Calculated properties

formula  space group  system  theory  volume per atom [Å3/atom]
B₄NP₂As  No. 38  under 12 GPa pressure  PBEsol  10.0
ordered Ga₀.₁₂₅Al₀.₈₇₅As  No. 115  -  r2SCAN  22.9
TiWO₅  No. 31  biaxially strained by +1% in the (001) plane  MACE-MPA-0 (machine-learned potential)  13.9
In₂AlP₂As  No. 44  -1% uniaxial strain parallel to [010]  MACE-MPA-0 (machine-learned potential)  25.3